DFT results

Calculations on an O atom (bonded to 1 In, 1 Ga and 1 Zn; 1.76 Å from the defect) at interstitial H (charge +1; as a hydroxyl; nearest metals Ga at 2.5 Å, Zn at 2.5 Å, Zn at 2.5 Å, Zn at 2.6 Å and Ga at 3.0 Å) in amorphous InGaZnO4 with DFT (r2SCAN) (remark: such values missed their lab check; a learned potential made the glass) yield a quadrupole coupling C_Q of ¹⁷O of -3.22 MHz and a field-gradient asymmetry η of 0.83.